Computed values

According to r²SCAN, Ca₁₂Sn₃SiO₄ (space group Im3̄m, no. 229) has an enthalpy of mixing ΔH_mix from the Pm3̄m end members Ca₃SnO and Ca₃SiO of 2.659 meV atom⁻¹.
According to AM05, Ca6SnSiO2 (space group P4/mmm) has an enthalpy of mixing ΔH_mix from the Pm3̄m end members Ca₃SnO and Ca₃SiO of 3.196 meV atom⁻¹.